Calculated properties

CrSn(BO3)2 (P-1) / r2SCAN+U / energy above hull: 82 meV/atom / density: 4.74 g/cm³ / formation energy with spin-orbit coupling: -2.298 eV/atom
NaBaCe2(CO3)4F (P63/mmc) / r2SCAN+U / field gradient Vzz (Na): -0.84 ×10²¹ V/m² / field gradient's asymmetry (Na): 0.00 / quadrupole coupling size (Na): 2.12 MHz / highest NQR line (Na): 1.06 MHz / field gradient Vzz (Ba): 8.44 ×10²¹ V/m² / field gradient's asymmetry (Ba): 0.00
Zr2TiRh4As4 (Pm) / DFT (r2SCAN) / mean Bader charge (Zr): 1.69 e / mean Bader charge (Ti): 1.44 e / mean Bader charge (Rh): -0.62 e / mean Bader charge (As): -0.58 e
Sc2NiIrGa4 (Amm2) / DFT (r2SCAN) / mean Bader basin volume (Sc): 11.2 Å³ / mean Bader basin volume (Ni): 16.2 Å³ / mean Bader basin volume (Ir): 23.8 Å³ / mean Bader basin volume (Ga): 16.5 Å³
Rb2Hg7 (P-3m1) / DFT (r2SCAN) / absorption of a small sphere in water (400 to 700 nm): 16 μm²/μm³ / absorption of a small sphere in water (700 to 1350 nm): 13 μm²/μm³
La4Ni2Cu5 (P2/m) / DFT (r2SCAN) / permittivity at 633 nm (ε1): -4.8 / permittivity at 633 nm (ε2): 18
Mg2CrI6 (C2/m) / hybrid DFT (HSE06) / calculated band gap: 2.35 eV
Sc4BiAs2 (Cmcm) / DFT (r2SCAN) / field gradient Vzz (Bi): -22.3 ×10²¹ V/m² / field gradient's asymmetry (Bi): 0.58 / quadrupole coupling size (Bi): 227 MHz / highest NQR line (Bi): 36.8 MHz / field gradient Vzz (As): -2.08 ×10²¹ V/m² / field gradient's asymmetry (As): 0.23